{"compound": "clean (101̄0)-oriented GaN surface", "system": "surface Ga atom (bonded to 3 N, and to Cl of the adsorbate; 0.1 Å below the adsorbate-free surface's top heavy atom; one of 2 alike) beside the adsorbed product of the step MoO2Cl2 → MoO2Cl* + Cl*, coverage 1.01 per nm²", "method": "HSE06 ΔSCF on r2SCAN+rVV10 geometries", "remark": "its lab check passed, but had no case like this; the product may have lower forms", "EB(Ga 2p3/2) − EB(substrate Ga 2p3/2) [eV]": 0.33}
{"compound": "substitutional C_O in a TiN(111)/o-Hf₀.₅Zr₀.₅O₂/TiN(111) stack", "system": "1.4 Å from the electrode's outer plane at interface 1, at a site bonded to 3 Ti + 1 Zr, 6.3×10¹³ per cm²", "method": "r²SCAN", "remark": "one site in one model; the defect moves or rebonds away from this site", "number of electrons the electrode gains from the defect, from Bader analysis": -0.25, "shortest interatomic distance from the C atom to a bonded neighbor, Ti [Å]": 2.13, "Bader charge on C [e]": -2.03}
{"compound": "non-crystalline In–Ga–Zn oxide with [In]:[Ga]:[Zn] = 2:1:1", "system": "O atom (bonded to 1 In, 1 Ga and 1 Zn at 1.81 to 2.05 Å), defect-free, quenched sample 1", "method": "LAK on r2SCAN geometries", "remark": "such values missed their lab check; a learned potential made the glass", "C_Q (e²qQ/h) of ¹⁷O [MHz]": 5.06}
{"compound": "the reaction SiClF* → SiF* + Cl* on Si-terminated C54-TiSi2(111)", "method": "optB88-vdW//rev-vdW-DF2", "remark": "the same calculation in rev-vdW-DF2 missed its lab check; the saddle has no imaginary mode on a rigid slab; the surface itself rearranges", "energy barrier for the surface reaction from the adsorbed initial state [eV]": 0.55}
{"compound": "amorphous Ga2O3", "system": "one H2O molecule, at one cell's lowest site, centred 2.3 Å from the nearest atom of the undisturbed glass, closest contact H to O 1.68 Å", "method": "rev-vdW-DF2 on r2SCAN+rVV10 geometries", "remark": "not checked against measurements; a learned potential made the glass; for the intact gas, which may also react with the glass", "energy of solution from the gas phase (negative if energetically favourable) [eV]": -0.65}
{"compound": "unimolecular decomposition of AuBr₂(g) to AuBr(g) and Br(g)", "method": "ωB97M-V//ωB97X-D3(BJ)", "remark": "not checked against measurements", "ΔE_diss(0 K) [eV]": 1.93}
{"compound": "gas-phase PH₃⁺ formation via e⁻ + TaF₅(PH₃) → TaF₅ + PH₃⁺ + 2e⁻", "method": "B2GP-PLYP-D3(BJ)//ωB97X-D3(BJ)", "remark": "not checked against measurements", "thermochemical onset at 0 K [eV]": 10.37}
{"compound": "sinoite (disilicon dinitride oxide)", "system": "F_O–B_Si center, charge 0, atom: F with 1 Si at 1.61 Å, part of the defect", "method": "PBEsol ΔSCF on r2SCAN geometries", "remark": "such values missed their lab check, which had only other elements", "F 1s core-level shift with respect to F_O in the +1 charge state [eV]": -2.76}
{"compound": "AlN(10-10), with one F on each top Al and one H on each top N, after replacing 6.5 N per nm² by 3 F each", "system": "reaction N(surface) + 3/2 F2(g) → 3 F(surface) + 1/2 N2(g), 0.93 nm² cell", "method": "r2SCAN+rVV10", "remark": "not checked against measurements; a rebuilt layer, which a real surface needn't reach", "integral reaction energy at this coverage, averaged from zero coverage [eV]": -10.92}
{"compound": "HfO₂ (polar orthorhombic, No. 29) doped with Ta on 3.12% of cation sites and N on 1.56% of anion sites", "system": "stress-free, one quasi-random Hf31TaO63N cell, uniform polarization reversal with oxygen crossing the cation planes, through Pbcm", "method": "r²SCAN", "remark": "the same calculation in r2SCAN+rVV10 missed its lab check; real films switch at far lower fields", "intrinsic coercive field from the maximum slope of the switching path, forward [MV/cm]": 20.6, "ideal coercive field from the steepest point of the switching energy profile, backward [MV/cm]": 20.2}
{"compound": "amorphous indium-zinc oxide (2:1 In:Zn)", "system": "O atom (bonded to 4 In at 2.13 to 2.26 Å), defect-free, quenched sample 1", "method": "LAK on r2SCAN geometries", "remark": "such values missed their lab check; a learned potential made the glass", "C_Q (e²qQ/h) of ¹⁷O [MHz]": 1.12}
{"compound": "aqueous conversion of [Ti(PO4)(OH)3(H2O)]²⁻ (distorted octahedral, singlet, ligand bound by 2 phosphoryl O) to [Ti(PO4)(OH)3]²⁻ (trigonal bipyramidal, singlet, ligand bound by 2 phosphoryl O)", "system": "balanced by liquid water; ligand, in any protonation state: phosphate", "method": "PBE0-D3(BJ)/SMD//B3LYP-D4 with no outer waters", "remark": "not checked against measurements", "standard ΔG at 25 °C [kJ mol⁻¹]": -5.3}